Simulation summary

- OH-terminated amorphous SiO$_2$ (4.1 OH nm⁻²), band of the symmetric C-H stretch of CH3 bonded to Si (2 modes per cell) at the reacting site after the step O-H* + SiMe3(NEt2) → O-SiMe2(NEt2)* + CH4, 1.5 nm² surface cell: GGA-PBEsol (remark: such values missed their lab check in r2SCAN+rVV10; one small patch, and a learned potential made the glass; the product may have lower forms) harmonic vibrational frequency (intensity-weighted average) 2952 cm⁻¹